Calculated properties

[SevenNet-0 (machine-learned potential)] ordered Zr0.5Ti0.5IrCoZn in No. 115, neutral iridium vacancy (V_Ir), 32-site supercell, all Δμ = 0 relative to the elemental phases: formation energy = 1.6 eV
[r²SCANh] LiBaOH in P4/nmm, Na substituting for Li, 1 in 8: calculated widest gap near the Fermi level = 3.294 eV, calculated gap between filled and empty levels = 3.294 eV
[TM] Ca1 Cu1 P2 in No. 63, (100)-oriented surface, 10.2 Å slab: work function = 3.9 eV
[HISS] Sc2 Se1 in No. 164, neutral scandium vacancy (V_Sc), 27 atoms per supercell: density of states within about 0.4 eV of the Fermi level = 0.630 states/eV per atom
[DFT-r2SCAN] discandium carbide (Sc2C) in No. 164, (11-20)-oriented surface, 9.9 Å slab: surface energy = 1.7 J/m²
[DFT-PBEsol] Sc3C2 in R-3c, Hf substituting for Sc, 1 in 18: substitution energy = -0.3 eV
[MACE-MPA-0 (machine-learned potential)] Ba1 S3 Te1 in No. 62, barium-site strontium (Sr_Ba), 1 in every 8 substituted: substitution energy = 0.4 eV
[DFT-PBEsol] Au2 Cu1 Sn3 in No. 63: density of states within about 0.4 eV of the Fermi level = 0.378 states/eV per atom
[MACE-MPA-0+D3(BJ) (machine-learned potential)] ordered In0.5Al0.5BN2 in No. 25, neutral nitrogen vacancy (V_N) (next to 1 Al, 2 B and 1 In), 32-site supercell, all Δμ = 0 relative to the elemental phases: formation energy = 0.8 eV
[rev-vdW-DF2] TiPo in P63/mmc, (11-20) surface, 9.3 Å film: density of states within about 0.4 eV of the Fermi level = 1.335 states/eV per atom
[DFT-HSE06] Sc4InSnC2 in P-6m2, (11-20) surface, 8.3 Å film: calculated band gap = 0.0 eV
[HISS] NbRh2Al3 in P4/mmm: density of states within about 0.4 eV of the Fermi level = 0.256 states/eV per atom
[r²SCAN+rVV10] Al8 Ni3 in No. 12, nickel-site gold (Au_Ni) (next to 12 Al), 1 in every 9 substituted: substitution energy = 0.8 eV
[r²SCANh] ordered HfS1.25Te0.75 in No. 6, neutral hafnium vacancy (V_Hf) (site 4 of 4), 24 atoms per supercell: calculated widest gap near the Fermi level = 0.816 eV, calculated gap between filled and empty levels = 0.816 eV
[DFT-PBEsol] Br2 Cs2 I4 Ta1 in No. 12: formation energy = -1.3 eV per atom
[DFT-PBEsol] Ba2 S1 Sr4 Te5 in No. 2: longitudinal speed of sound in a polycrystal = 3.613 km/s, transverse speed of sound in a polycrystal = 2.080 km/s, elastic Debye temperature = 207.6 K